PBE run on InGaAl2N4 (P3m1), +2% uniaxial strain parallel to [0001] (remark: doubtful) finished: average electronic part of the relative permittivity = 6.021, zero-frequency electronic refractive index (directional average) = 2.454
PBEsol run on zinc-blende ZnSe, +2% uniaxial strain parallel to [111] (remark: doubtful) finished: average electronic part of the relative permittivity = 7.487, zero-frequency electronic refractive index (directional average) = 2.736; vs lab value: unstrained ZnSe (F-43m): refractive index = 2.61 (at 600 nm, CVD material); unstrained ZnSe (cubic, F-43m): electronic permittivity = 5.9